{"compound": "Zn on Al's site near the interface of amorphous Al2O3 on amorphous InGa3Zn2O8", "system": "2.0 Å into the amorphous Al2O3 from interface 2, at a site bonded to 4 O", "method": "r²SCAN", "remark": "one site in one model; involves a charge at which the stack's own anions bond to each other; not converged with the cell's size; the same calculation in HSE06 missed its lab check", "transition level above valence band of amorphous InGa3Zn2O8 (+1/-1) [eV]": 0.59}